DFT results

Formula  Symmetry  System  Theory  Remark  Result
Ti2Mn2Ir2GeSi  P-4m2, No. 115  -  r2SCAN  -  modulus of the iridium nuclear quadrupole coupling e²Qq/h 56.9 MHz; highest ν_NQR(Ir) 31.0 MHz
beta-Mg2V2O7  -  p-type conduction  HSE06 with spin–orbit coupling  The holes are so heavy that they may hop rather than move in bands, which the calculation assumes  Seebeck coefficient S at T = 900 K and doping concentration 1e+18 cm⁻³ 850 uV/K; Seebeck coefficient S at T = 900 K and doping concentration 1e+19 cm⁻³ 651 uV/K; Seebeck coefficient S at T = 900 K and doping concentration 1e+20 cm⁻³ 453 uV/K; Seebeck coefficient S at T = 900 K and doping concentration 1e+21 cm⁻³ 256 uV/K
La2NiIrB2N2  P-4m2  -  r2SCAN  -  zz component of the B electric-field-gradient tensor in its principal axis system -1.22 ×10²¹ V/m²; modulus of the boron nuclear quadrupole coupling e²Qq/h 1.20 MHz; highest ν_NQR(B) 0.619 MHz; N-site field-gradient asymmetry parameter 0.46
chalcopyrite ZnSiN2  -  -  r2SCAN  -  hole-polaron mass m_pol 2.1 m₀
intermetallic Zr4CuAu  P4/mmm, No. 123  -  r2SCAN  -  modulus of the gold nuclear quadrupole coupling e²Qq/h 244 MHz; highest ν_NQR(Au) 122 MHz
IrPd3Pt12  P4/mmm  -  r2SCAN  -  zz component of the Ir electric-field-gradient tensor in its principal axis system 2.21 ×10²¹ V/m²; Ir-site field-gradient asymmetry parameter 0.00; modulus of the iridium nuclear quadrupole coupling e²Qq/h 43.6 MHz; highest ν_NQR(Ir) 21.8 MHz
ScTiRh  P4/nmm  -  r2SCAN  -  number of electrons per f.u. not assigned to any atom 0.15
WSe2(0001) (P63/mmc)/GeTe(11-20) (R3m) heterojunction  -  -  r²SCAN+rVV10 with HSE06 band edges  this method missed its lab check  valence-band edge of the film above that of the substrate -0.46 eV